Computed values

H–Si(111) (one H on each surface Si), ordered monolayer of the alkene C13H24 (Si-H* + R-CH=CH2 → Si-CH2CH2R*, R = undec-10-enyl), 5.21 × 10¹⁴ molecules/cm², 2 per cell
functional: BEEF-vdW on rev-vdW-DF2 geometries
remark: not checked against measurements
reaction energy per molecule relative to the uncoated surface and gas-phase molecules (negative = favorable): -0.85 eV

the reaction Cu(hfac)(cod)* → Cu(cyclo[CCH2CH2CHCHCH2CH2CH])(hfac)* + H* on Al/Cu-terminated θ-CuAl2(101), cod: 1,5-cyclooctadiene, hfac: hexafluoroacetylacetonate
functional: rev-vdW-DF2
remark: this method puts whole depositions too far uphill
reaction energy with each species adsorbed separately: 0.13 eV

low-cristobalite SiO<sub>2</sub>(101) (single-silanol coverage: 4.9 nm⁻²), band of the O-H stretch of OH bonded to Si (the higher in wavenumber of 2 such; one mode per cell) at the reacting site after the step O-SiMe3* + Si2Cl6 → O-Si(SiCl3)Cl2* + SiMe3Cl (earlier: SiMe3(NMe2) binds at O-H and loses NMe2 as HNMe2; SiCl3 = trichlorosilyl), in-plane cell area of 1.6 nm²
functional: r²SCAN+rVV10
remark: such values missed their lab check in r2SCAN+rVV10; the product may have lower forms
wave number (harmonic): 3836 cm⁻¹
anharmonic frequency (Morse estimate): 3650 cm⁻¹
harmonic wavenumber after deuteration (H → D): 2793 cm⁻¹

amorphous In-Ga oxide (In:Ga = 1:1), O atom (neighbours Ga at 1.92 Å (which has 6 O), In at 2.03 Å (4 O), In at 2.20 Å (6 O); 3.03 Å from the defect) at an O vacancy (charge 0; the missing O was bonded to 1 In and 2 Ga; nearest metals In at 1.3 Å, Ga at 1.6 Å, In at 3.5 Å, Ga at 3.5 Å and Ga at 3.5 Å), 1 eV broadening, energy scale calibrated to ZnO's measured peak
functional: r²SCAN with a full core hole
remark: not checked against measurements; a learned potential made the glass; includes a lasting rearrangement of the glass
O K-edge absorption cross section at the 1st of 4 peaks: 0.41 Mb
cross section at the 2nd of 4 maxima in the O K-edge NEXAFS: 0.87 Mb
maximum cross-section of the 3rd of 4 peaks in the O K-edge absorption spectrum: 0.78 Mb
σ<sub>peak</sub> (O K-edge, peak 4 of 4): 0.38 Mb

ordered Sc<sub>0.125</sub>Al<sub>0.875</sub>N (Cm, No. 8), Nb<sub>Al</sub>, ordered alloy, Wyckoff position 2a, coordinated by 4 N at an average distance of 1.91 Å
functional: hybrid DFT (HSE06)
remark: less sure for a partly filled d or f shell; a charge may not be stable; the host's gap may be too narrow
(2-/1-) defect level above the top of the valence band: 5.30 eV
(2-/1-) defect level below the bottom of the conduction band: 0.05 eV

AlN(10-10) terminated by one NH<sub>2</sub> per top Al and one H per top N, loaded with 8.6 HCl/nm², removal of one surface atom as NH3(g), surface area of 0.93 nm² per cell
functional: RPBE//r²SCAN+rVV10
remark: not checked against measurements; a rebuilt layer, which a real surface needn't reach; an upper bound
energy required for removal at the least strongly held site found, any ligands being taken from the surface: 0.60 eV

the transition state of the gas-phase protolysis SiH3N(CH3)2 + CH3CH2OH → SiH2(N(CH3)2)(OCH2CH3) + H2, singlet path
functional: ωB97X-D3(BJ)
magnitude of ν<sub>imag</sub>: 1179 cm⁻¹
Si···H separation in the additional bonding contact between the reactants: 1.91 Å
Mayer bond order (MBO) of the additional Si–H bond linking the reactants: 0.15
sum of Hirshfeld atomic charges Σq over the fragment from reactant 1: -0.12 e

the reaction CH3N(CH2)CH2CH2N* → CH2N(CH2)CH2CH2N* + H* on Co/Si-terminated CoSi2(110)
functional: rev-vdW-DF2
remark: this method missed its lab check
forward activation barrier from the adsorbed reactant: 1.06 eV

HCOOH* → CHOH* + O*, Ru(0001), 1.3 chd nm⁻² precoverage, 1.59 nm² cell, chd: 1,3-cyclohexadiene
functional: rev-vdW-DF2
remark: this method missed its lab check on clean surfaces' barriers; the search may have missed a lower arrangement of the layer; any barrier to entering the layer is left out
energy of the activated complex relative to the reactant in the gas phase: -0.13 eV

bare wurtzite ZnO(10-10), ordered monolayer of the alcohol C8H18O (R-OH → RO* + H*, R = octyl, H* on a surface anion), 4.47 molecules per nm², 3 per cell
functional: rev-vdW-DF2
remark: protons moved, so the layer isn't quite the equation's product
count of tail torsion angles in the gauche state: 0 per cell
number of adsorbate–surface bonds averaged over the molecules: 1 per molecule
average adsorbate–substrate bond length d(O–Zn): 1.97 Å

monoclinic HfO<sub>2</sub> (P2<sub>1</sub>/c, No. 14), In<sub>Hf</sub>-V<sub>O</sub> associate, minimum-energy configuration at every charge state
functional: hybrid DFT (HSE06)
remark: not checked against measurements
ε(+1/-1) − E<sub>VBM</sub> at ΔV/V = -1.5% (hydrostatic): 3.531 eV
ε(+1/-1) − E<sub>VBM</sub> at ΔV/V = +1.5% (hydrostatic): 3.543 eV
thermodynamic transition level ε(+1/-1) relative to the valence band maximum under -2% biaxial strain in the (001) plane: 3.587 eV
thermodynamic transition level ε(+1/-1) relative to the valence band maximum under +2% biaxial strain in the (001) plane: 3.531 eV
ε(+1/-1) − E<sub>VBM</sub> under [100] uniaxial stress at -1% strain: 3.545 eV
ε(+1/-1) − E<sub>VBM</sub> under [100] uniaxial stress at +1% strain: 3.521 eV

reaction Rh(CH2CHCHCH2)(Cp)* → Rh(CH2CHCHCH2)* + (Cp)* on Rh(111)
functional: harmonic transition-state theory on r²SCAN+rVV10//rev-vdW-DF2
remark: the same calculation in rev-vdW-DF2 missed its lab check on barriers; an adsorbate's ring lies on the surface, and has nearly left its metal; the saddle has no imaginary mode on a rigid slab; the slab's lower magnetic state isn't used
lg(k<sub>fwd</sub>/s⁻¹) at 200 °C: 12.3
lg(k<sub>fwd</sub>/s⁻¹) at 300 °C: 12.3
lg(k<sub>fwd</sub>/s⁻¹) at 400 °C: 12.3